DFT results

crystal; space group; theory; superconducting transition temperature from isotropic Eliashberg theory [K]
Sm4RhIn; F-43m; isotropic Eliashberg theory in r2SCAN; 0.3
Dy4GaS2; Cmcm; isotropic Eliashberg theory in r2SCAN; 0.4
Ti₄AlN₂; Cmcm, no. 63; isotropic Eliashberg theory in r2SCAN; 0.2
ZrNbC₂; R3̄m, no. 166; isotropic Eliashberg theory in r2SCAN; 6.6
ZrTi7N8; Fm-3m; isotropic Eliashberg theory in r2SCAN; 13.3
CaCuGa₄; Cmcm, no. 63; isotropic Eliashberg theory in r2SCAN; 1.6
Ti₅TaN₆; C2/m, no. 12; isotropic Eliashberg theory in r2SCAN; 18.0
Ti₂TaAlC₂; P6₃/mmc, no. 194; isotropic Eliashberg theory in r2SCAN; 0.0
Cu₃SiS₄; I4̄2m, no. 121; isotropic Eliashberg theory in r2SCAN; 0.2
In₂Ga; I4/mcm, no. 140; isotropic Eliashberg theory in PBEsol; 4.2
YScS₂; R3̄m, no. 166; isotropic Eliashberg theory in r2SCAN; 6.2
BaPd3Ge; Imma; isotropic Eliashberg theory in r2SCAN; 0.3